FrCuS₃ (C2/c, no. 15) / r2SCAN+rVV10 shifted to the HSE06 gap / refractive index n along [010] at λ = 589 nm 2.51 / RI at 589 nm (vibration direction 44° from a) 2.55 / refractive index n for 589 nm light polarised at 22° to the c axis 3.17
Mg14NiAlO16 (Pmmm) / r2SCAN+U shifted to the HSE06 gap / index of refraction along a at a wavelength of 589 nm 1.75 / refractive index n along [010] at λ = 589 nm 1.74 / RI at 589 nm (along c) 1.77
Mg₂CrBr₆ (C2/m, no. 12) / r2SCAN+U+rVV10 shifted to the HSE06 gap / refractive index n for 589 nm light polarised at 24° to the c axis 1.84 / refractive index n along [010] at λ = 589 nm 1.89 / RI at 589 nm (vibration direction 38° from a) 1.90
Li₂CuO₂F (C2/m, no. 12) / r2SCAN shifted to the HSE06 gap / refractive index at 589 nm normal to the bc plane 1.66 / RI at 589 nm (along c) 2.26 / refractive index n along [010] at λ = 589 nm 2.52
CsCoHfS₃ (P2₁/m, no. 11) / r2SCAN shifted to the HSE06 gap / index of refraction along a at a wavelength of 589 nm 2.38 / n(589 nm, E ⊥ ab) 2.54 / refractive index n along [010] at λ = 589 nm 2.96
Ba₆PtO₅ (C2/m, no. 12) / r2SCAN shifted to the HSE06 gap / refractive index n along [010] at λ = 589 nm 2.39 / RI at 589 nm (vibration direction 31° from a) 2.40 / refractive index n for 589 nm light polarised at 11° to the c axis 2.42
Rb₂Te₂ (Pbam, no. 55) / r2SCAN+rVV10 shifted to the HSE06 gap / index of refraction along a at a wavelength of 589 nm 3.09 / refractive index n along [010] at λ = 589 nm 3.68 / RI at 589 nm (along c) 2.10
C₁₄H₁₅BrN₂O₄ (P2₁, no. 4) / r2SCAN+rVV10 shifted to the HSE06 gap / RI at 589 nm (vibration direction 37° from a) 1.63 / refractive index n along [010] at λ = 589 nm 1.72 / refractive index n for 589 nm light polarised at 29° to the c axis 1.79
Cs₃LaHo₂Se₆ (C2/m, no. 12) / r2SCAN+rVV10 shifted to the HSE06 gap / n(589 nm, E ⊥ ab) 2.34 / refractive index n along [010] at λ = 589 nm 2.44 / index of refraction along a at a wavelength of 589 nm 2.44
Rb₂KPb₂F₇ (C2/m, no. 12) / r2SCAN shifted to the HSE06 gap / refractive index n along [010] at λ = 589 nm 1.60 / refractive index at 589 nm normal to the bc plane 1.61 / RI at 589 nm (along c) 1.62
CaBi2O4 (Imma) / r2SCAN shifted to the HSE06 gap + SOC / index of refraction along a at a wavelength of 589 nm 2.67 / refractive index n along [010] at λ = 589 nm 2.89 / RI at 589 nm (along c) 2.92
Sr₂ZnSb₂ (Ibam, no. 72) / r2SCAN+rVV10 shifted to the HSE06 gap / index of refraction along a at a wavelength of 589 nm 3.89 / refractive index n along [010] at λ = 589 nm 3.97 / RI at 589 nm (along c) 4.41